DFT results

At the RPBE on r²SCAN geometries level, Ta substituting for Ru at the (10-11) coherent twin boundary in Ru (ruthenium metal) (P63/mmc) (remark: not checked against measurements; the reference site may not be converged) shows a segregation energy E_seg at the fault-plane site with the smaller atomic volume, negative if segregation is favourable of 0.193 eV and a ΔE_seg (most favorable site near the fault, negative = segregation favored) of -0.344 eV. At the LAK on r²SCAN geometries level, the nearest metal to an H on metal at interstitial H (charge -1) in low-density non-crystalline InGaZnO4 (mass density 5.53 g/cm³) (remark: such values missed their lab check; a learned potential made the glass; some sites include a lasting rearrangement of the glass; most sites probably have a lower form) shows an arithmetic mean of the unsigned ⁶⁷Zn quadrupole couplings C_Q (eQV_zz/h) at 15 such zinc sites of 21.5 MHz, a min abs(C_Q) of ⁶⁷Zn over 15 sites where the atom is Zn of 10.8 MHz, a max abs(C_Q) of ⁶⁷Zn over 15 sites where the atom is Zn of 38.6 MHz, a 1σ dispersion in the magnitude of C_Q (e²qQ/h) for ⁶⁷Zn over 15 zinc sites of 8.8 MHz, a size of the quadrupole coupling C_Q of ⁶⁷Zn (mean over the 8 sites where it's bonded to 3 O and 1 H) of 23.0 MHz and a size of the quadrupole coupling C_Q of ⁶⁷Zn (mean over the 6 sites where it's bonded to 4 O and 1 H) of 20.5 MHz.